Within r2SCAN meta-GGA, ScMn2B6 [Immm] is found to have an E_f of -0.52 eV/atom.
Within r2SCAN meta-GGA, WMoMn2P4 [P-6m2] is found to have a mean atomic volume of 13.9 Å³/atom.
Within r2SCAN+rVV10, C13H12N4O [P21] is found to have a ⟨q_Bader⟩(C) of 0.34 e, a ⟨q_Bader⟩(H) of 0.08 e, a ⟨q_Bader⟩(O) of -1.14 e and a ⟨q_Bader⟩(N) of -1.04 e.
C3H12Ga2N2Se7 [P21] was studied in r2SCAN with spin–orbit coupling, where its spin splitting ΔE_VB equals 16 meV and its conduction-electron spin splitting equals 0.00 meV.
Within r2SCAN meta-GGA, CaMg2Zn6 [P6/mmm] is found to have a CIE L* of 90, a CIELAB a* (+ red, − green) of 3, a CIE b* of 2 and a CIELAB chroma of 3.
Within r2SCAN meta-GGA, Ba2CuAu6In [C2/m] is found to have a number of 5p electrons per barium atom in filled states of 6.0, a centroid of the occupied Ba 5p PDOS (E_F = 0) of -14.18 eV, a number of 3d electrons per copper atom in filled states of 9.8, a centroid of the occupied Cu 3d PDOS (E_F = 0) of -2.68 eV, a number of 5d electrons per gold atom in filled states of 9.8 and a centroid of the occupied Au 5d PDOS (E_F = 0) of -4.50 eV.
CuCoP2O7 [P1] was studied in r2SCAN+U shifted to the HSE06 gap, where its 589 nm refractive index along an indicatrix axis inclined at 45° to a equals 1.70, its 589 nm refractive index along an indicatrix axis inclined at 49° to a equals 1.84 and its principal refractive index at 589 nm (36° from b) equals 1.87.
Within r2SCAN meta-GGA, Ba2Mg4Sn3Sb [P-4m2] is found to have a compression modulus of 41 GPa.